- CaMgF4 [#123]: PET-MAD-S 1.6 (machine-learned potential) formation energy per atom -3.94 eV atom⁻¹
- InAlAsBi [#160], lattice fixed to that of InAlAsSb: DFT (PBEsol) calculated energy gap 0.00 eV
- hafnium titanate [#125], Pban symmetry before relaxation: r2SCAN0 calculated energy gap 5.85 eV; vs measured: HfTiO4 (orthorhombic, Pbcn): optical gap 3.42 eV (nanostructure, nanocrystalline sputtered film, allowed indirect transition, optical transmission)
- MgHg3Te4 [#8], lattice fixed to that of CdHg3Te4: DFT (PBEsol) average nearest-neighbor distance 2.816 Å, mean Mg-site bond distance (CN = 4) 2.804 Å